First-principles data

With PBE+D3(BJ), we obtain for W3VS8 (space group Pmm2) (-0.8% uniaxial strain along [100]) a density of states within about 0.4 eV of the Fermi level of 0.236 states/eV per atom, an energy relative to the unstrained cell of 0.828 meV/atom and a uniaxial stress, positive in tension of -1.865 GPa.